Computed values

La$_{2}$CoAuN (space group P4/mmm, tetragonal); r²SCAN; largest magnetic moment from the spin density integrated over an atomic sphere: 1.50 μB
CaLa$_{2}$Cu$_{2}$O$_{6}$ (space group I4/mmm, tetragonal); r²SCAN; largest magnetic moment from the spin density integrated over an atomic sphere: 0.49 μB
NaCeTi2O6 (space group Pmn21); r2SCAN+U; largest magnetic moment from the spin density integrated over an atomic sphere: 0.89 μB; mean spin splitting ⟨ΔE$_{s}$⟩ of the filled bands (topmost 1 eV): 0.001 eV; avg. spin splitting (CBM to CBM + 1 eV): 0.009 eV; ΔE (lowest non-altermagnetic order minus lowest altermagnetic order): -0.1 meV per magnetic atom
YMg$_{2}$Co (space group P$\bar{1}$, triclinic); r²SCAN; largest magnetic moment from the spin density integrated over an atomic sphere: 1.29 μB